First-principles data

With BLYP, we obtain for indium incorporated on the platinum sublattice in a sheet of platinum ditelluride (PtTe2) (25% In doping) a workfunction of 4.60 eV.

Calculations on the (0 1 0) surface of monoclinic zirconia (13.1 Å thick film) with HSE06@PBE yield an electron affinity (EA) of 1.34 eV. As measured, ZrO2 (phase not stated) has an electron affinity of 2.5 eV.

With MACE-MPA-0 (machine-learned potential), we obtain for the (100) surface of LaIrSi3 in I4mm (6.4 Å film) a surface energy per unit area of 1.22 J/m².

With optB88-vdW, we obtain for the (0 0 1) surface of C54 titanium digermanide in Fddd (6.5 Å thick film) (remark: doubtful: it includes the strain energy of another functional's geometry) a surface energy per unit area of 1.59 J/m².

With rev-vdW-DF2, we obtain for an atomically thin sheet of ordered WS1.5Se0.5 in P2/m (2-layer slab) an average nearest-neighbor distance ⟨dNN⟩ of 2.434 Å, a height difference Δz between the highest and lowest atoms of 9.649 Å and an avg. interlayer spacing of 6.235 Å.

With LDA, we obtain for SnZrSe4 in P2/m an average volume per atom of 24.4 Å³ per atom.

Calculations on Al4Sr in I4/mmm with PBEsol yield a D(E) averaged from about 0.2 eV below to about 0.2 eV above EF of 0.244 states/eV per atom.

Calculations on a neutral arsenic vacancy defect (site 1 of 3) in ordered AlP0.4As0.6 in Cm (30-atom supercell) with PBE+D3 yield a calculated largest energy gap near the Fermi level of 0.629 eV and a calculated HOMO-LUMO energy gap ΔEHL of 0.076 eV.

With PBE+D3(BJ), we obtain for an atomically thin sheet of ordered Cd0.5Mg0.5Cl2 in C2/m (5-layer slab) a cleavage energy of 0.20 J/m².

Calculations on a neutral native zirconium interstitial in ZrHf2S4Se2 in C2/m (27-atom host supercell, chemical potentials taken from the elemental phases) with r2SCAN+D3(BJ) yield a ΔEf of -1.56 eV.

With PBE, we obtain for the (100) surface of Ga2NP in Pmn21 (7.0 Å film) an electron affinity (EA) of 3.39 eV.

Calculations on ordered Hf0.5Zr0.5Br1.5Cl2.5 in P1 with PBE+D3(BJ) (remark: doubtful) yield a mh* (harmonic average over directions) of 3.210 m_e.

With PBEsol, we obtain for SnCu2Ag in Pmn2_1 an average volume per atom of 15.3 Å³ per atom.

Calculations on gallium incorporated on the silicon sublattice (site 2 of 2) in AgBa2Si3 in Fddd (sublattice concentration 1/12) with PET-OMat-S (machine-learned potential) yield an energy of substitution of 0.08 eV.

Calculations on the (1 1 0) surface of PtZrSi in F-43m (10.8 Å thick film) with rSCAN (remark: doubtful: it includes the strain energy of another functional's geometry) yield a surface energy per unit area of 2.12 J/m².

With AM05, we obtain for a neutral calcium vacancy defect in CuCaO2 in P4/mmm (32-atom host supercell, chemical potentials taken from the elemental phases) (remark: doubtful: it includes the strain energy of another functional's geometry) a ΔEf of 7.89 eV.

Calculations on the (1 1 1) surface of In3Lu in Pm-3m (10.4 Å thick film) with r²SCAN (remark: doubtful) yield a D(E) averaged from about 0.2 eV below to about 0.2 eV above EF of 0.431 states/eV per atom.

Calculations on a neutral O vacancy (next to 4 Cd and 2 Mg) in Mg2CdO3 in I4/mmm (30-atom cell) with HSE06@PBE yield a calculated largest energy gap near the Fermi level of 2.382 eV and a calculated HOMO-LUMO energy gap ΔEHL of 2.382 eV.

Calculations on the (100) surface of Hg5Se2Te3 in C2 (5.1 Å film) with PBE (remark: doubtful: the cells may differ in a second way, such as a distortion that only some of them made, so their differences needn't come from the stated change) yield an electron affinity (EA) of 3.85 eV.

With PBE0@PBE, we obtain for B3PAsSb in P3m1 a calculated Eg of 1.68 eV.

With r²SCAN, we obtain for a neutral Sb-on-In antisite (site 1 of 6) in In3As2Sb in Pm (24-atom cell, from the pure elements) (remark: doubtful) a ΔEf of 1.87 eV.

Calculations on the (0 1 0) surface of WNb in Cmmm (11.4 Å thick film) with PBEsol yield a workfunction of 4.88 eV.

Calculations on neutral nitrogen at an interstitial site in NbTa2C3 in P-3m1 (24-atom supercell) with optB88-vdW yield a D(E) averaged from about 0.4 eV below to about 0.4 eV above EF of 0.316 states/eV per atom.

With PBE, we obtain for the (1 0 0) surface of zirconium monogermanide (ZrGe) in Pnma (7.0 Å thick film) (remark: doubtful: it includes the strain energy of another functional's geometry) a surface energy per unit area of 2.01 J/m².